Computed values

GGA-PBEsol run on Zn3PSb in Pmm2, +2.4% biaxial strain parallel to (001), zero out-of-plane strain finished: density of states within about 0.2 eV of the Fermi level = 0.189 states/eV per atom, mean in-plane stress, positive in tension = 3.047 GPa
PBE+D3(BJ) run on LaBi2 in Cmmm, using the LaSn2 cell parameters finished: density of states within about 0.2 eV of the Fermi level = 0.454 states/eV per atom
GGA-PBEsol run on Ga2TeSe in R-3m finished: density of states within about 0.2 eV of the Fermi level = 0.400 states/eV per atom
GGA-PBE run on PtAu7 in Fm-3m finished: density of states within about 0.2 eV of the Fermi level = 0.294 states/eV per atom